First-principles data

bare Ru(0001), reaction CCTBA → C12H9Co2O6* + H* (by C-H scission; CCTBA = dicobalt hexacarbonyl tert-butylacetylene) at a full inhibitor layer of butanethiol (bound by BuSH → C4H9S* + ½ H2; 5.7 per nm²), less one molecule per cell,, 1.57 nm² cell by r²SCAN+rVV10 -> Bader charge on the reacting Ru atom in the transition state 0.07 e, Bader charge on the reacting C atom in the transition state -0.16 e, Bader charge on the reacting H atom in the transition state -0.05 e
bare Co(0001), reaction Hf(OiPr)4 → C12H27HfO4* + H* (by C-H scission; Hf(OiPr)4 = tetraisopropoxohafnium), 1.47 nm² cell by r²SCAN+rVV10 (remark: not checked against measurements) -> ΔE_rxn (separated reactants → adsorbed products) -2.15 eV
amorphous SiO2 film surface with an areal OH density of 4.1/nm², (tert-butylimido)tris(dimethylamido)tantalum adsorbed on a full inhibitor layer of (dimethylamino)trimethylsilane (bound by SiMe3(NMe2) + H* → SiC3H9* + C2H7N; 2.8 per nm²), slab cell with a surface area of 1.45 nm² by r²SCAN+rVV10 (remark: not checked against measurements; one patch of a glass that a learned potential made; the slab has a lower form) -> adsorption energy for molecular (undissociated) adsorption, negative if favorable -0.67 eV
β-Si3N4(0001) surface with 6.0 Cl atoms and 6.0 NH groups per nm², reaction Cl* + HfCp(NMe2)3 → NMe2* + Hf(C5H5)Cl(NMe2)2 (HfCp(NMe2)3 = (cyclopentadienyl)tris(dimethylamido)hafnium), slab cell with a surface area of 1.50 nm² by r²SCAN+rVV10 -> dTS(Hf–Cl) of the bond formed in the reaction 2.74 Å, dTS(N–Si) of the bond formed in the reaction 2.30 Å, Cl–Si separation at the saddle point for the bond that breaks 2.31 Å, Hf–N separation at the saddle point for the bond that breaks 2.34 Å, lower bound on the saddle-point imaginary frequency 43 1/cm, zero-point energy of the transition state less that of the separated reactants 0.16 eV